DFT results

GW (G₀W₀@PBEsol) run on rhombohedral SiGe in R-3m finished: calculated direct gap E_g,dir = 1.571 eV
GGA-PBE run on BaSrOSe in P4/mmm, at 4 GPa finished: lattice parameter a = 4.089 Å, lattice parameter c = 6.130 Å, density = 5.182 g/cm3, mean nearest-neighbor separation = 2.892 Å, shortest center-to-vertex distance in the O coordination polyhedron = 2.892 Å, maximum distance from O to its first-shell neighbors = 3.065 Å
GGA-PBEsol run on β-LiGaO2 finished: Θ_D (elastic) = 501.4 K
PET-OMat-S (machine-learned potential) run on trigonal EuSnN2 in P3m1 (remark: without LO-TO splitting) finished: highest phonon wavenumber at q = 0 (without LO–TO splitting) = 577 cm^-1
SevenNet-l3i5+D3(BJ) (machine-learned potential) run on rhombohedral RbLiTaNbO6 in R3m (remark: without LO-TO splitting) finished: highest phonon wavenumber at q = 0 (without LO–TO splitting) = 903 cm^-1
GGA-PBE run on TiVC in P3m1 finished: density = 5.142 g/cm3, mean nearest-neighbor separation = 2.062 Å, lattice parameter a = 2.962 Å, lattice parameter c = 4.710 Å, mean Ti-site bond distance (CN = 3) = 2.120 Å
PET-OMat-S (machine-learned potential) run on tetragonal TiRuIrAl in P4mm, uniaxial strain ∥ [110]: -1% (remark: without LO-TO splitting) finished: highest phonon wavenumber at q = 0 (without LO–TO splitting) = 398 cm^-1
GW (G₀W₀@PBE) run on trigonal AlGaSb2 in P3m1 finished: calculated bandgap energy = 0.74 eV
GGA-PBE run on monoclinic SnPb3Se3Te in Pm (remark: doubtful: it includes the strain energy of another functional's geometry) finished: formation energy per atom = -0.47 eV/atom
GGA-PBE run on trigonal Nb2TiC3 in P-3m1 finished: DOS within ~0.2 eV of E_F = 0.342 states/eV per atom
r²SCAN run on orthorhombic Ti2GeO6 in C222 finished: formation energy per atom = -2.70 eV/atom
Stillinger-Weber (force field) run on orthorhombic Cd2ZnS2Se in Imm2, (010) plane strained biaxially by -1.6% finished: strain energy per atom = 5.458 meV per atom, average in-plane stress (tensile positive) = -2.268 GPa
PET-MAD-S 1.6 (machine-learned potential) run on CaF2-type NiSi2, uniaxial strain ∥ [110]: -3% finished: strain energy per atom = 8.628 meV per atom, axial stress under uniaxial loading (tensile positive) = -7.062 GPa
PBE+D3(BJ) run on monoclinic NbWS3Se in C2/m (remark: doubtful) finished: DOS within ~0.4 eV of E_F = 0.463 states/eV per atom
PBE0 run on triclinic La4LuSc3O12 in P-1, sheared by +1.5% between the [010] and [100] axes finished: calculated bandgap energy = 6.62 eV
GGA-PBEsol run on trigonal MgGeN2 in P3m1, at 2 GPa finished: lattice parameter a = 3.194 Å, lattice parameter c = 5.345 Å, density = 4.393 g/cm3, mean nearest-neighbor separation = 1.869 Å, maximum distance from N to its first-shell neighbors = 2.132 Å, change in cell volume = -1.376 %; vs expt.: MgGeN2 (Pna21) at ambient pressure: density = 4.41 g/cm³ (X-ray density, X-ray powder diffraction)